4H-tin(IV) sulfide, -1% axial strain in the [11-20] direction / HSE06+D3 / threshold energy for strong absorption (10 per micrometer): 3.756 eV / R(589 nm): 20.37 % / refractive index at a wavelength of 589 nm: 2.645 / extinction coefficient k at 589 nm: 0.000 / refractive index at a wavelength of 193 nm: 2.869 / extinction coefficient k at 193 nm: 1.853; vs lab value: unstrained SnS2 (CdI2 type, P-3m1): refractive index = 2.72 (single crystal, at 2100 nm, in the basal plane, 300 K, reflectivity)
calcium mercury germanide (CaHgGe) (space group P4/nmm, tetragonal) / HSE06 / density of states N(E) averaged over approximately E_F ± 0.2 eV: 0.167 states/eV per atom